Relaxed structures from a DFT study of a neutral Ge atom on Ga's site in clean GaP(110)

They can include metastable forms and reference structures, such as a clean host or a free molecule. Learned potentials proposed many of the starting structures, and made any amorphous part.

A slab (Ga53GeH12P54, net moment 1 μB), relaxed in r2SCAN+rVV10 with the first 24 atoms held:
120
Lattice="11.5332 0 0 0 10.8736 0 0 0 30" pbc="T T F"
H 1.922 3.625 6
H 5.767 3.625 6
H 9.611 3.625 6
H 1.922 9.062 6
H 5.767 9.062 6
H 9.611 9.062 6
H 0 0.534 6.114
H 3.844 0.534 6.114
H 7.689 0.534 6.114
H 0 5.97 6.114
H 3.844 5.97 6.114
H 7.689 5.97 6.114
P 0 1.359 7.282
P 3.844 1.359 7.282
P 7.689 1.359 7.282
Ga 1.922 2.718 7.282
Ga 5.767 2.718 7.282
Ga 9.611 2.718 7.282
P 0 6.796 7.282
P 3.844 6.796 7.282
P 7.689 6.796 7.282
Ga 1.922 8.155 7.282
Ga 5.767 8.155 7.282
Ga 9.611 8.155 7.282
P 1.922 4.008 9.223
P 5.767 4.009 9.222
P 9.611 4.008 9.223
Ga 0 5.367 9.168
Ga 3.844 5.367 9.168
Ga 7.689 5.367 9.168
P 1.922 9.444 9.223
P 5.767 9.444 9.223
P 9.611 9.444 9.223
Ga 0 10.804 9.168
Ga 3.844 10.803 9.167
Ga 7.689 10.803 9.167
P 0 1.286 11.103
P 3.844 1.286 11.101
P 7.689 1.286 11.101
Ga 1.922 2.646 11.132
Ga 5.767 2.646 11.13
Ga 9.611 2.646 11.132
P 0 6.723 11.103
P 3.844 6.723 11.102
P 7.689 6.723 11.102
Ga 1.922 8.083 11.133
Ga 5.767 8.083 11.133
Ga 9.611 8.083 11.133
P 1.922 4.006 13.047
P 5.767 4.007 13.043
P 9.611 4.006 13.047
Ga 0 5.365 13.033
Ga 3.844 5.365 13.032
Ga 7.689 5.366 13.032
P 1.922 9.444 13.047
P 5.767 9.444 13.047
P 9.611 9.444 13.047
Ga 0 10.803 13.033
Ga 3.844 10.803 13.031
Ga 7.689 10.803 13.031
P 0 1.285 14.963
P 3.844 1.287 14.959
P 7.689 1.287 14.959
Ga 1.921 2.646 14.964
Ga 5.767 2.647 14.959
Ga 9.612 2.645 14.964
P 0 6.723 14.96
P 3.844 6.723 14.96
P 7.689 6.723 14.96
Ga 1.922 8.082 14.963
Ga 5.767 8.081 14.962
Ga 9.612 8.082 14.963
P 1.921 4.013 16.879
P 5.767 4.009 16.872
P 9.612 4.013 16.879
Ga 0 5.374 16.895
Ga 3.846 5.37 16.892
Ga 7.687 5.37 16.892
P 1.922 9.444 16.881
P 5.767 9.447 16.878
P 9.611 9.444 16.881
Ga 0 10.806 16.897
Ga 3.842 10.804 16.889
Ga 7.691 10.804 16.889
P 0 1.276 18.831
P 3.84 1.279 18.818
P 7.693 1.279 18.818
Ga 1.919 2.648 18.787
Ga 5.767 2.627 18.774
Ga 9.614 2.648 18.787
P 0 6.716 18.832
P 3.848 6.71 18.83
P 7.685 6.71 18.83
Ga 1.926 8.083 18.795
Ga 5.767 8.085 18.788
Ga 9.607 8.083 18.795
P 1.924 4.024 20.722
P 5.767 3.989 20.695
P 9.61 4.024 20.722
P 1.933 9.468 20.726
P 5.767 9.467 20.721
P 9.6 9.468 20.726
Ga 0 5.385 20.812
Ga 3.855 5.378 20.81
Ga 7.678 5.378 20.81
Ga 0 10.815 20.809
Ga 3.86 10.845 20.799
Ga 7.673 10.845 20.799
Ga 1.925 7.71 22.237
Ga 5.767 7.713 22.242
Ga 9.608 7.71 22.237
Ga 1.925 2.284 22.256
Ga 9.608 2.284 22.256
Ge 5.767 2.563 22.562
P 3.885 1.18 22.83
P 7.648 1.18 22.83
P 0 1.14 22.857
P 0 6.584 22.856
P 3.848 6.576 22.854
P 7.686 6.576 22.854

A slab (Ga53GeH12P54, net moment 1 μB), relaxed in r2SCAN+rVV10 with the first 24 atoms held:
120
Lattice="11.5332 0 0 0 10.8736 0 0 0 30" pbc="T T F"
H 1.922 3.625 6
H 5.767 3.625 6
H 9.611 3.625 6
H 1.922 9.062 6
H 5.767 9.062 6
H 9.611 9.062 6
H 0 0.534 6.114
H 3.844 0.534 6.114
H 7.689 0.534 6.114
H 0 5.97 6.114
H 3.844 5.97 6.114
H 7.689 5.97 6.114
P 0 1.359 7.282
P 3.844 1.359 7.282
P 7.689 1.359 7.282
Ga 1.922 2.718 7.282
Ga 5.767 2.718 7.282
Ga 9.611 2.718 7.282
P 0 6.796 7.282
P 3.844 6.796 7.282
P 7.689 6.796 7.282
Ga 1.922 8.155 7.282
Ga 5.767 8.155 7.282
Ga 9.611 8.155 7.282
P 1.922 4.008 9.223
P 5.767 4.008 9.223
P 9.611 4.008 9.222
Ga 0 5.367 9.168
Ga 3.844 5.367 9.168
Ga 7.689 5.367 9.168
P 1.922 9.445 9.222
P 5.767 9.445 9.222
P 9.611 9.445 9.223
Ga 0 10.804 9.168
Ga 3.844 10.804 9.168
Ga 7.689 10.804 9.168
P 0 1.286 11.103
P 3.844 1.287 11.104
P 7.689 1.286 11.103
Ga 1.922 2.646 11.132
Ga 5.767 2.646 11.132
Ga 9.611 2.646 11.132
P 0 6.723 11.103
P 3.844 6.723 11.103
P 7.689 6.723 11.103
Ga 1.922 8.083 11.13
Ga 5.767 8.083 11.13
Ga 9.611 8.083 11.132
P 1.922 4.006 13.046
P 5.767 4.006 13.046
P 9.611 4.006 13.045
Ga 0 5.365 13.033
Ga 3.844 5.365 13.033
Ga 7.689 5.365 13.033
P 1.922 9.445 13.043
P 5.767 9.445 13.043
P 9.611 9.442 13.046
Ga 3.844 10.802 13.034
Ga 7.69 10.803 13.033
Ga 11.532 10.803 13.033
P 3.844 1.289 14.964
P 7.691 1.288 14.962
P 11.531 1.288 14.961
Ga 1.919 2.646 14.962
Ga 5.77 2.646 14.963
Ga 9.611 2.65 14.965
P 0 6.721 14.961
P 3.844 6.723 14.96
P 7.689 6.721 14.961
Ga 1.921 8.079 14.954
Ga 5.768 8.079 14.954
Ga 9.611 8.081 14.963
P 1.925 4.008 16.877
P 5.764 4.008 16.878
P 9.611 4.017 16.877
Ga 0.001 5.374 16.897
Ga 3.844 5.368 16.891
Ga 7.687 5.374 16.898
P 1.916 9.444 16.869
P 5.773 9.444 16.869
P 9.611 9.446 16.877
Ga 3.845 10.782 16.873
Ga 7.693 10.81 16.894
Ga 11.528 10.81 16.893
P 3.845 1.28 18.81
P 7.695 1.281 18.83
P 11.527 1.28 18.828
Ga 1.9 2.653 18.801
Ga 5.79 2.654 18.802
Ga 9.611 2.657 18.793
P 3.844 6.7 18.832
P 7.69 6.713 18.836
P 11.532 6.712 18.836
Ga 1.927 8.061 18.764
Ga 5.761 8.061 18.765
Ga 9.611 8.082 18.79
P 1.922 4.021 20.725
P 5.767 4.022 20.725
P 9.61 4.018 20.726
P 1.924 9.456 20.695
P 5.766 9.454 20.696
P 9.611 9.463 20.713
Ga 3.844 5.393 20.831
Ga 7.692 5.394 20.827
Ga 11.53 5.393 20.827
Ge 3.845 10.827 20.765
Ga 7.696 10.866 20.826
Ga 11.525 10.865 20.824
Ga 1.883 2.24 22.195
Ga 5.806 2.241 22.196
Ga 9.611 2.255 22.231
Ga 1.939 7.683 22.216
Ga 5.751 7.685 22.221
Ga 9.611 7.704 22.215
P 3.844 1.106 22.775
P 7.697 1.141 22.888
P 11.525 1.139 22.887
P 0.004 6.604 22.858
P 3.845 6.58 22.881
P 7.686 6.605 22.86

A slab (Ga53GeH12P54, net moment 1 μB), relaxed in r2SCAN+rVV10 with the first 24 atoms held:
120
Lattice="11.5332 0 0 0 10.8736 0 0 0 30" pbc="T T F"
H 1.922 3.625 6
H 5.767 3.625 6
H 9.611 3.625 6
H 1.922 9.062 6
H 5.767 9.062 6
H 9.611 9.062 6
H 0 0.534 6.114
H 3.844 0.534 6.114
H 7.689 0.534 6.114
H 0 5.97 6.114
H 3.844 5.97 6.114
H 7.689 5.97 6.114
P 0 1.359 7.282
P 3.844 1.359 7.282
P 7.689 1.359 7.282
Ga 1.922 2.718 7.282
Ga 5.767 2.718 7.282
Ga 9.611 2.718 7.282
P 0 6.796 7.282
P 3.844 6.796 7.282
P 7.689 6.796 7.282
Ga 1.922 8.155 7.282
Ga 5.767 8.155 7.282
Ga 9.611 8.155 7.282
P 1.922 4.008 9.222
P 5.767 4.008 9.223
P 9.611 4.008 9.222
Ga 0 5.367 9.168
Ga 3.844 5.367 9.167
Ga 7.689 5.367 9.167
P 1.922 9.444 9.223
P 5.767 9.445 9.223
P 9.611 9.444 9.223
Ga 0 10.803 9.167
Ga 3.844 10.804 9.168
Ga 7.689 10.804 9.168
P 0 1.285 11.102
P 3.844 1.287 11.103
P 7.689 1.287 11.103
Ga 1.921 2.647 11.131
Ga 5.767 2.645 11.132
Ga 9.612 2.647 11.131
P 0 6.723 11.102
P 3.845 6.723 11.102
P 7.689 6.723 11.102
Ga 1.922 8.082 11.133
Ga 5.767 8.082 11.132
Ga 9.611 8.082 11.133
P 1.92 4.008 13.044
P 5.767 4.008 13.047
P 9.613 4.008 13.044
Ga 0 5.372 13.037
Ga 3.842 5.365 13.031
Ga 7.691 5.365 13.031
P 1.923 9.442 13.047
P 5.767 9.441 13.047
P 9.611 9.442 13.047
Ga 0 10.802 13.032
Ga 3.844 10.799 13.031
Ga 7.689 10.799 13.031
Ga 5.767 2.628 14.946
P 0 1.283 14.959
P 3.841 1.284 14.96
P 7.693 1.284 14.96
Ga 1.918 2.646 14.959
Ga 9.615 2.646 14.959
P 0 6.731 14.965
P 3.846 6.72 14.959
P 7.687 6.72 14.959
Ga 1.925 8.088 14.97
Ga 5.767 8.081 14.963
Ga 9.608 8.088 14.97
P 1.917 4.007 16.871
P 5.767 4.017 16.858
P 9.616 4.007 16.871
Ga 0 5.377 16.896
Ga 3.825 5.379 16.896
Ga 7.708 5.378 16.896
P 5.767 9.438 16.883
P 1.925 9.451 16.888
P 9.608 9.451 16.888
Ga 0 10.807 16.895
Ga 3.854 10.802 16.889
Ga 7.68 10.802 16.889
P 0 1.257 18.835
Ge 5.767 2.631 18.783
Ga 1.907 2.654 18.79
Ga 9.626 2.654 18.79
P 0 6.705 18.832
P 3.845 6.707 18.825
P 7.688 6.707 18.825
Ga 1.92 8.073 18.798
Ga 5.767 8.075 18.803
Ga 9.613 8.073 18.798
P 3.849 1.267 18.853
P 7.685 1.267 18.853
P 1.916 3.998 20.719
P 5.767 3.969 20.701
P 9.617 3.998 20.719
P 1.929 9.441 20.722
P 5.767 9.441 20.734
P 9.604 9.441 20.722
Ga 0 5.376 20.82
Ga 3.832 5.366 20.791
Ga 7.701 5.366 20.79
Ga 0 10.805 20.834
Ga 3.854 10.82 20.877
Ga 7.679 10.82 20.877
Ga 1.917 2.238 22.233
Ga 5.767 2.196 22.223
Ga 9.617 2.238 22.233
Ga 1.925 7.654 22.208
Ga 5.767 7.651 22.211
Ga 9.608 7.654 22.208
P 3.85 6.529 22.844
P 7.683 6.529 22.844
P 0 1.125 22.871
P 3.833 1.146 22.901
P 7.7 1.146 22.901
P 0 6.559 22.869

A slab (Ga53GeH12P54, net moment 1 μB), relaxed in r2SCAN+rVV10 with the first 24 atoms held:
120
Lattice="11.5332 0 0 0 10.8736 0 0 0 30" pbc="T T F"
H 1.922 3.625 6
H 5.767 3.625 6
H 9.611 3.625 6
H 1.922 9.062 6
H 5.767 9.062 6
H 9.611 9.062 6
H 0 0.534 6.114
H 3.844 0.534 6.114
H 7.689 0.534 6.114
H 0 5.97 6.114
H 3.844 5.97 6.114
H 7.689 5.97 6.114
P 0 1.359 7.282
P 3.844 1.359 7.282
P 7.689 1.359 7.282
Ga 1.922 2.718 7.282
Ga 5.767 2.718 7.282
Ga 9.611 2.718 7.282
P 0 6.796 7.282
P 3.844 6.796 7.282
P 7.689 6.796 7.282
Ga 1.922 8.155 7.282
Ga 5.767 8.155 7.282
Ga 9.611 8.155 7.282
P 1.923 4.007 9.223
P 5.766 4.007 9.223
P 9.611 4.009 9.222
Ga 0 5.367 9.168
Ga 3.844 5.366 9.167
Ga 7.689 5.367 9.168
P 1.922 9.446 9.222
P 5.767 9.446 9.222
P 9.611 9.443 9.223
Ga 3.844 10.804 9.171
Ga 7.691 10.804 9.168
Ga 11.531 10.804 9.168
P 3.844 1.289 11.111
P 7.691 1.289 11.101
P 11.531 1.289 11.101
Ga 1.919 2.647 11.133
Ga 5.77 2.647 11.133
Ga 9.611 2.654 11.135
P 0.001 6.72 11.104
P 3.844 6.721 11.102
P 7.687 6.72 11.104
Ga 1.922 8.079 11.126
Ga 5.767 8.079 11.126
Ga 9.611 8.08 11.132
P 1.926 4 13.05
P 5.762 4 13.05
P 9.611 4.016 13.049
Ga 0.005 5.371 13.042
Ga 3.844 5.364 13.032
Ga 7.684 5.372 13.042
P 1.916 9.443 13.039
P 5.773 9.443 13.039
P 9.611 9.442 13.043
Ga 3.844 10.78 13.023
Ga 7.694 10.806 13.03
Ga 11.528 10.806 13.03
Ga 1.934 8.078 14.947
Ga 5.755 8.078 14.947
P 3.844 1.284 14.963
P 7.696 1.287 14.956
P 11.526 1.287 14.956
Ga 1.899 2.655 14.978
Ga 5.789 2.655 14.978
Ga 9.611 2.659 14.967
P 0.003 6.733 14.969
P 3.844 6.715 14.962
P 7.685 6.733 14.969
Ga 9.611 8.089 14.964
P 1.92 4.014 16.879
P 5.769 4.014 16.879
P 9.611 4.012 16.879
Ga 3.844 5.369 16.906
Ga 7.692 5.376 16.904
Ga 11.53 5.376 16.904
P 1.928 9.45 16.878
P 5.761 9.45 16.879
P 9.611 9.443 16.878
Ge 3.844 10.813 16.898
Ga 7.704 10.834 16.903
Ga 11.518 10.834 16.903
P 3.844 1.261 18.828
P 7.696 1.265 18.842
P 11.526 1.265 18.842
Ga 1.898 2.638 18.787
Ga 5.791 2.638 18.787
Ga 9.611 2.643 18.798
P 0.001 6.717 18.827
P 3.844 6.699 18.837
P 7.688 6.717 18.827
Ga 1.932 8.063 18.822
Ga 5.757 8.063 18.822
Ga 9.611 8.079 18.804
P 1.925 4.005 20.704
P 5.764 4.005 20.704
P 9.611 4.015 20.709
P 1.913 9.434 20.728
P 5.775 9.434 20.728
P 9.611 9.438 20.726
Ga 0.002 5.386 20.823
Ga 3.844 5.378 20.835
Ga 7.687 5.386 20.823
Ga 3.844 10.774 20.841
Ga 7.694 10.813 20.841
Ga 11.528 10.813 20.841
Ga 1.914 2.233 22.202
Ga 5.775 2.233 22.202
Ga 9.611 2.244 22.211
Ga 1.921 7.656 22.227
Ga 5.768 7.656 22.228
Ga 9.611 7.661 22.223
P 3.844 1.137 22.838
P 7.692 1.14 22.87
P 11.53 1.14 22.87
P 3.844 6.56 22.875
P 7.69 6.557 22.871
P 11.532 6.557 22.871

A slab (Ga53GeH12P54, net moment 1 μB), relaxed in r2SCAN+rVV10 with the first 24 atoms held:
120
Lattice="11.5332 0 0 0 10.8736 0 0 0 30" pbc="T T F"
H 1.922 3.625 6
H 5.767 3.625 6
H 9.611 3.625 6
H 1.922 9.062 6
H 5.767 9.062 6
H 9.611 9.062 6
H 0 0.534 6.114
H 3.844 0.534 6.114
H 7.689 0.534 6.114
H 0 5.97 6.114
H 3.844 5.97 6.114
H 7.689 5.97 6.114
P 0 1.359 7.282
P 3.844 1.359 7.282
P 7.689 1.359 7.282
Ga 1.922 2.718 7.282
Ga 5.767 2.718 7.282
Ga 9.611 2.718 7.282
P 0 6.796 7.282
P 3.844 6.796 7.282
P 7.689 6.796 7.282
Ga 1.922 8.155 7.282
Ga 5.767 8.155 7.282
Ga 9.611 8.155 7.282
P 1.922 4.007 9.222
P 5.767 4.007 9.222
P 9.611 4.007 9.223
Ga 3.844 5.364 9.167
Ga 7.69 5.37 9.17
Ga 11.532 5.37 9.17
P 1.92 9.445 9.223
P 5.769 9.445 9.223
P 9.611 9.444 9.223
Ga 3.844 10.794 9.159
Ga 7.692 10.806 9.169
Ga 11.53 10.806 9.169
P 3.844 1.309 11.079
P 7.691 1.286 11.103
P 11.531 1.286 11.103
Ga 1.905 2.658 11.139
Ga 5.784 2.658 11.139
Ga 9.611 2.653 11.138
P -0.001 6.726 11.107
P 3.844 6.716 11.105
P 7.69 6.726 11.107
Ga 1.927 8.074 11.124
Ga 5.762 8.074 11.124
Ga 9.611 8.087 11.136
Ga 3.844 5.363 13.044
Ga 7.692 5.37 13.043
Ga 11.53 5.37 13.043
Ge 3.844 10.803 13.04
Ga 7.699 10.818 13.044
Ga 11.523 10.818 13.044
P 1.92 4.008 13.05
P 5.769 4.008 13.05
P 9.611 4.006 13.052
P 1.904 9.42 13.059
P 5.784 9.42 13.059
P 9.611 9.441 13.051
P 3.844 1.294 14.987
P 7.692 1.281 14.973
P 11.53 1.281 14.973
Ga 1.904 2.65 14.969
Ga 5.785 2.65 14.969
Ga 9.611 2.648 14.978
P 3.844 6.71 14.971
P 7.692 6.719 14.968
P 11.53 6.719 14.968
Ga 1.924 8.064 14.996
Ga 5.764 8.064 14.996
Ga 9.611 8.082 14.978
P 1.922 3.999 16.884
P 5.767 3.999 16.883
P 9.611 4 16.889
Ga 3.844 5.356 16.912
Ga 7.692 5.362 16.91
Ga 11.53 5.362 16.91
P 1.918 9.435 16.891
P 5.771 9.435 16.891
P 9.611 9.438 16.889
Ga 3.844 10.78 16.922
Ga 7.692 10.8 16.916
Ga 11.53 10.8 16.916
P 0.001 1.262 18.843
P 3.844 1.262 18.835
P 7.688 1.262 18.843
Ga 1.921 2.628 18.799
Ga 5.768 2.628 18.799
Ga 9.611 2.626 18.804
P 3.844 6.697 18.838
P 7.69 6.699 18.839
P 11.532 6.699 18.839
Ga 1.921 8.062 18.808
Ga 5.768 8.062 18.808
Ga 9.611 8.067 18.805
P 1.922 4.003 20.72
P 5.767 4.003 20.72
P 9.611 4.001 20.724
P 1.922 9.439 20.727
P 5.766 9.439 20.727
P 9.611 9.445 20.725
Ga -0.001 5.367 20.826
Ga 3.844 5.367 20.828
Ga 7.689 5.367 20.826
Ga 0.002 10.809 20.834
Ga 3.844 10.806 20.829
Ga 7.687 10.809 20.834
Ga 1.921 2.247 22.238
Ga 5.768 2.247 22.238
Ga 9.611 2.244 22.24
Ga 1.922 7.677 22.237
Ga 5.766 7.677 22.237
Ga 9.611 7.68 22.234
P 0.001 1.131 22.873
P 3.844 1.132 22.865
P 7.688 1.131 22.873
P 3.844 6.56 22.869
P 7.69 6.561 22.867
P 11.532 6.561 22.867
